DFT results

RhPt3Al4 [R3], Zn substituting for Pt, 1 in 12 by DFT (r2SCAN) → lattice constant a 6.869 Å, lattice constant c 8.416 Å, mean distance from the doped site to its 13 nearest neighbours 2.786 Å, change in volume per atom 0.056 %
Ti3AuAl2 [Cmmm], (010) surface, 5.9 Å film by r2SCAN+SOC → density of states within about 0.2 eV of the Fermi level 1.278 states/eV per atom
BiNa2Cs(110) [Fm-3m, #225], 11.5 Å film by TM → theoretical band gap 0.17 eV
Sn2Cs2O3 [R-3m, #166], neutral Sn vacancy, 28-atom cell, from the pure elements by r2SCAN+rVV10 → defect formation energy 4.45 eV
RhPd5 [Cmmm], (100) surface, 7.7 Å film by hybrid DFT (HSE06) → theoretical band gap 0.00 eV
Ba4SrGaAl5 [P-6m2], Zn substituting for Ga, 1 in 4 by DFT (PBEsol) → density of states within about 0.4 eV of the Fermi level 0.671 states/eV per atom
Sn3Zn5Sr2 [P4mm, #99], neutral Sn antisite on the Zn site (next to 2 Sn and 2 Zn), 30-atom cell by r2SCAN+D3(BJ) → density of states within about 0.4 eV of the Fermi level 0.230 states/eV per atom
VBa2S4 [I4/mmm, #139], Fe substituting for vanadium, 1 in 5 by r2SCAN+rVV10 (remark: doubtful: it includes the strain energy of another functional's geometry) → substitution energy 2.07 eV
Pt3CuAl6 [P3m1], (11-20) surface, 4.2 Å film by optB88-vdW (remark: doubtful) → density of states within about 0.2 eV of the Fermi level 0.430 states/eV per atom
Zn4Cu4Ca, (101)-oriented film, about 11 Å thick (on the ordered crystal's own axes) by OFR2 → theoretical band gap 0.00 eV
AlCr4V(101) [P4/mmm, #123], 8.2 Å film by DFT (r2SCAN) (remark: doubtful: the run may have ended in a false, metastable or unconverged electronic or spin state) → work function 4.03 eV
Zn2Au4Ce(100) [I4/mmm, #139], 3.5 Å film by mBEEF → work function 4.95 eV
Li2NaTeF [P4/mmm, #123] by DFT (r2SCAN) → theoretical band gap 3.49 eV
Tl2ZnSnS4 [C2] by SCAN+rVV10 (remark: doubtful) → mean electron mass 0.60 electron masses
niobium diarsenide [C2/m, #12], Mn substituting for Nb, 1 in 16 by hybrid DFT (HSE06) (remark: doubtful: the moment doesn't fit the electron count, so bands are partly filled on this k-mesh) → theoretical gap between filled and empty levels 0.000 eV, net spin moment of the cell 2.5 μB, largest spin moment on one atom 3.867 μB
TiPd2In [P63/mmc], (10-10) surface, 11.4 Å film by DFT (r2SCAN) → work function 4.47 eV